Computed values

We ran optB88-vdW//rev-vdW-DF2 on NiCl2 on Al-terminated Ni2Al3(10-11) (remark: the same calculation in rev-vdW-DF2 missed its lab check on binding energies) and found that its ΔG of adsorption at 200 °C and a pressure of 10 Pa, harmonic adsorbate model is -4.27 eV, its ΔG of adsorption at 300 °C and a pressure of 10 Pa, harmonic adsorbate model is -4.01 eV and its ΔG of adsorption at 400 °C and a pressure of 10 Pa, harmonic adsorbate model is -3.75 eV.
We ran optB88-vdW//rev-vdW-DF2 on Al(C2H5)2Cl adsorbed on Al-terminated γ-TiAl(110) (remark: the same calculation in rev-vdW-DF2 missed its lab check on binding energies; some starts fell apart, so it may be short-lived) and found that its ΔG of adsorption at 200 °C and a pressure of 10 Pa, harmonic adsorbate model is -0.10 eV and its ΔG of adsorption at 300 °C and a pressure of 10 Pa, harmonic adsorbate model is 0.18 eV.
We ran r²SCAN+rVV10//rev-vdW-DF2 on AlH2(CH2CHCH2) on Al-terminated NiAl(100) (remark: the same calculation in rev-vdW-DF2 missed its lab check on binding energies; some starts fell apart, so it may be short-lived) and found that its ΔG of adsorption at 200 °C and a pressure of 10 Pa, harmonic adsorbate model is -2.14 eV, its ΔG of adsorption at 300 °C and a pressure of 10 Pa, harmonic adsorbate model is -1.84 eV and its ΔG of adsorption at 400 °C and a pressure of 10 Pa, harmonic adsorbate model is -1.54 eV.
We ran RPBE//rev-vdW-DF2 on CH3CHCH2 on Ir(100) (remark: the same calculation in rev-vdW-DF2 missed its lab check on binding energies) and found that its ΔG of adsorption at 200 °C and a pressure of 10 Pa, harmonic adsorbate model is 0.61 eV, its ΔG of adsorption at 300 °C and a pressure of 10 Pa, harmonic adsorbate model is 0.88 eV and its ΔG of adsorption at 400 °C and a pressure of 10 Pa, harmonic adsorbate model is 1.14 eV.
We ran r²SCAN+rVV10//rev-vdW-DF2 on Ru(dmpd)2 adsorbed on Ru(0001) (dmpd: 2,4-dimethylpentadienyl) (remark: the same calculation in rev-vdW-DF2 missed its lab check on binding energies) and found that its ΔG of adsorption at 200 °C and a pressure of 10 Pa, harmonic adsorbate model is -0.71 eV, its ΔG of adsorption at 300 °C and a pressure of 10 Pa, harmonic adsorbate model is -0.43 eV and its ΔG of adsorption at 400 °C and a pressure of 10 Pa, harmonic adsorbate model is -0.16 eV.
We ran r²SCAN+rVV10//rev-vdW-DF2 on C2H4 adsorbed on Al/Ru-terminated RuAl(110) (remark: the same calculation in rev-vdW-DF2 missed its lab check on binding energies; the slab's lower magnetic state isn't used) and found that its ΔG of adsorption at 200 °C and a pressure of 10 Pa, harmonic adsorbate model is -0.36 eV, its ΔG of adsorption at 300 °C and a pressure of 10 Pa, harmonic adsorbate model is -0.11 eV and its ΔG of adsorption at 400 °C and a pressure of 10 Pa, harmonic adsorbate model is 0.13 eV.
We ran rev-vdW-DF2 on H2O on Rh(100) (remark: this method missed its lab check on binding energies) and found that its ΔG of adsorption at 200 °C and a pressure of 10 Pa, harmonic adsorbate model is 0.51 eV, its ΔG of adsorption at 300 °C and a pressure of 10 Pa, harmonic adsorbate model is 0.71 eV and its ΔG of adsorption at 400 °C and a pressure of 10 Pa, harmonic adsorbate model is 0.91 eV.
When Cu(Me-amd) adsorbed on Al/Cu-terminated θ-CuAl2(101) (Me-amd: N,N'-dimethylacetamidinate) is calculated with rev-vdW-DF2 (remark: this method missed its lab check on binding energies), the ΔG of adsorption at 200 °C and a pressure of 10 Pa, harmonic adsorbate model is -3.19 eV, the ΔG of adsorption at 300 °C and a pressure of 10 Pa, harmonic adsorbate model is -2.89 eV and the ΔG of adsorption at 400 °C and a pressure of 10 Pa, harmonic adsorbate model is -2.58 eV.
When CO adsorbed on Al-terminated D023-ZrAl3(110) is calculated with rev-vdW-DF2 (remark: this method missed its lab check on binding energies), the ΔG of adsorption at 200 °C and a pressure of 10 Pa, harmonic adsorbate model is 0.05 eV, the ΔG of adsorption at 300 °C and a pressure of 10 Pa, harmonic adsorbate model is 0.28 eV and the ΔG of adsorption at 400 °C and a pressure of 10 Pa, harmonic adsorbate model is 0.51 eV.
When MoOBr on a tetragonal MoSi2(110) surface terminated by both Mo and Si atoms is calculated with rev-vdW-DF2 (remark: this method missed its lab check on binding energies), the ΔG of adsorption at 200 °C and a pressure of 10 Pa, harmonic adsorbate model is -4.03 eV, the ΔG of adsorption at 300 °C and a pressure of 10 Pa, harmonic adsorbate model is -3.73 eV and the ΔG of adsorption at 400 °C and a pressure of 10 Pa, harmonic adsorbate model is -3.44 eV.
We ran optB88-vdW//rev-vdW-DF2 on CH3CH2CH3 adsorbed on Al/Cu-terminated η2-CuAl(001) (axes b < c < a) (remark: the same calculation in rev-vdW-DF2 missed its lab check on binding energies) and found that its ΔG of adsorption at 200 °C and a pressure of 10 Pa, harmonic adsorbate model is 0.68 eV, its ΔG of adsorption at 300 °C and a pressure of 10 Pa, harmonic adsorbate model is 0.89 eV and its ΔG of adsorption at 400 °C and a pressure of 10 Pa, harmonic adsorbate model is 1.09 eV.
When Hf(N(CH3)2)4 adsorbed on Si-terminated HfSi(210) (axes b < c < a) is calculated with r²SCAN+rVV10//rev-vdW-DF2 (remark: the same calculation in rev-vdW-DF2 missed its lab check on binding energies), the ΔG of adsorption at 200 °C and a pressure of 10 Pa, harmonic adsorbate model is -1.11 eV, the ΔG of adsorption at 300 °C and a pressure of 10 Pa, harmonic adsorbate model is -0.71 eV and the ΔG of adsorption at 400 °C and a pressure of 10 Pa, harmonic adsorbate model is -0.32 eV.
When AlH2(dmap) adsorbed on Ni(111) (dmap: 1-dimethylamino-2-propoxide) is calculated with optB88-vdW//rev-vdW-DF2 (remark: the same calculation in rev-vdW-DF2 missed its lab check on binding energies; some starts fell apart, so it may be short-lived), the ΔG of adsorption at 200 °C and a pressure of 10 Pa, harmonic adsorbate model is -1.02 eV, the ΔG of adsorption at 300 °C and a pressure of 10 Pa, harmonic adsorbate model is -0.74 eV and the ΔG of adsorption at 400 °C and a pressure of 10 Pa, harmonic adsorbate model is -0.47 eV.
When the CH2CH2CH2CH2CHCH ring adsorbed on Si/Ti-terminated Ti5Si3(0001) is calculated with r²SCAN+rVV10//rev-vdW-DF2 (remark: the same calculation in rev-vdW-DF2 missed its lab check on binding energies; run without spin, with rev-vdW-DF2's change with spin added; the program warned about an electronic state), the ΔG of adsorption at 200 °C and a pressure of 10 Pa, harmonic adsorbate model is -0.62 eV, the ΔG of adsorption at 300 °C and a pressure of 10 Pa, harmonic adsorbate model is -0.34 eV and the ΔG of adsorption at 400 °C and a pressure of 10 Pa, harmonic adsorbate model is -0.06 eV.
When SiBr3I on Si-terminated Mo5Si3(110) is calculated with optB88-vdW//rev-vdW-DF2 (remark: the same calculation in rev-vdW-DF2 missed its lab check on binding energies), the ΔG of adsorption at 200 °C and a pressure of 10 Pa, harmonic adsorbate model is 0.47 eV, the ΔG of adsorption at 300 °C and a pressure of 10 Pa, harmonic adsorbate model is 0.74 eV and the ΔG of adsorption at 400 °C and a pressure of 10 Pa, harmonic adsorbate model is 1.00 eV.
When cyclo[CH2CH2CH2CHCH] adsorbed on Mo/N-terminated β-Mo2N(001) is calculated with optB88-vdW//rev-vdW-DF2 (remark: the same calculation in rev-vdW-DF2 missed its lab check on binding energies), the ΔG of adsorption at 200 °C and a pressure of 10 Pa, harmonic adsorbate model is -0.31 eV, the ΔG of adsorption at 300 °C and a pressure of 10 Pa, harmonic adsorbate model is -0.02 eV and the ΔG of adsorption at 400 °C and a pressure of 10 Pa, harmonic adsorbate model is 0.27 eV.